AM05 gives TaMoGe2Si2 (I41md) a density of states N(E) averaged over approximately EF ± 0.4 eV of 0.301 states/eV per atom.